Calculations on the scission by aqueous OH⁻ of the Ta–N bond in a TaO(OH)2-NHTaO(OH)2 cluster modeling the oxidized surface of tantalum nitride (3 additional explicit water molecules, 1 M etchant, hydrolysis) with PBE0-D3(BJ)/SMD//B3LYP-D4 (remark: this method missed its lab check; the metal has fewer neighbors than in many solids, so may react far more easily than its film; the metal may hold too few waters; ωB97M-V's barriers on metals are below measured ones; forms with a further bridge, which can be much lower, were left out) yield a Gibbs energy barrier at 25 °C (largest rise from the reactants or any minimum reached first) of 37.4 kJ/mol and a log10 of the Eyring rate per bond in s⁻¹ (25 °C, 1 mol/L of etchant) of 6.2. With ωB97M-V/SMD//B3LYP-D4, we obtain for the aqueous oxidation of the Si-Si bond of Si(OH)3-SiH2CH3 (a cluster model of carbon-doped silicon) by HO2⁻ (3 further explicit waters, etchant at 1 mol/L, multistep oxidation) (remark: this method missed its lab check) a Gibbs energy barrier at 25 °C (largest rise from the reactants or any minimum reached first) of 40.4 kJ/mol, a log10 of the Eyring rate per bond in s⁻¹ (25 °C, 1 mol/L of etchant) of 5.7 and a log10 of the second-order Eyring rate constant per bond in L mol⁻¹ s⁻¹ (25 °C, dilute limit) of 7.7. With DLPNO-CCSD(T)/CBS//B3LYP-D4 plus ωB97M-V/SMD solvation, we obtain for the cleavage of the B–O bond in the borosilicate glass model cluster B(OH)2-OSi(OH)3 by aqueous HF (no explicit water beyond the model, etchant concentration 1 mol·L⁻¹, associative mechanism) (remark: this method missed its lab check) a Gibbs energy barrier at 25 °C (largest rise from the reactants or any minimum reached first) of 111.4 kJ/mol and a log10 of the Eyring rate per bond in s⁻¹ (25 °C, 1 mol/L of etchant) of -6.7. Calculations on the aqueous Si(OSiH3)(OH)2-OH + H2PO4⁻ reaction (Si–O cleavage, SiO2 cluster model) (with 3 extra explicit water molecules and 1 M etchant, via an associative route other than the lowest route identified) with PBE0-D3(BJ)/SMD//B3LYP-D4 (remark: this method missed its lab check) yield a Gibbs energy barrier at 25 °C (largest rise from the reactants or any minimum reached first) of 43.2 kJ/mol. With PBE0-D3(BJ)/SMD//B3LYP-D4, we obtain for aqueous scission of the Si-Si bond in Si(OH)F-Si by OH⁻ together with N(CH3)4⁺ on the edge of a 10-atom silicon cage terminated with H, a cluster model of Si (100) (3 additional explicit water molecules, 1 M preassociated etchant, associative pathway) (remark: this method missed its lab check) a Gibbs energy barrier at 25 °C (largest rise from the reactants or any minimum reached first) of 61.3 kJ/mol and a log10 of the Eyring rate per bond in s⁻¹ (25 °C, 1 mol/L of preassociated etchant) of 2.1. Calculations on F⁻ attack on Si(OH)3-OH with Si–O bond breaking in aqueous medium (no explicit water beyond the model, etchant concentration 1 mol·L⁻¹, associative mechanism) with ωB97M-V/C-PCM//B3LYP-D4 (remark: this method missed its lab check; with so few waters the barrier may be far off) yield a Gibbs energy barrier at 25 °C (largest rise from the reactants or any minimum reached first) of 60.2 kJ/mol and a log10 of the Eyring rate per bond in s⁻¹ (25 °C, 1 mol/L of etchant) of 2.3. With PBE0-D3(BJ)/SMD//B3LYP-D4, we obtain for the aqueous oxidation of the Si-P bond of SiH2(OH)-PH2 (a cluster model of phosphorus-doped silicon) by H2O2 with HCl (3 further explicit waters, etchant at 1 mol/L, its parts already together, an alternative to the lowest path found, multistep oxidation) (remark: this method missed its lab check) a Gibbs energy barrier at 25 °C (largest rise from the reactants or any minimum reached first) of 82.0 kJ/mol. With r²SCAN-D4/SMD//B3LYP-D4, we obtain for NH2O⁻ attack on Si(OSiH3)2(SiH3)–H (molecular model of native silicon oxide) in water with rupture of the Si–H bond (with 3 extra explicit water molecules and 1 M etchant, via an associative route other than the lowest route identified) (remark: this method missed its lab check; rough, as a constrained structure stands in for a saddle) a Gibbs energy barrier at 25 °C (largest rise from the reactants or any minimum reached first) of 50.9 kJ/mol.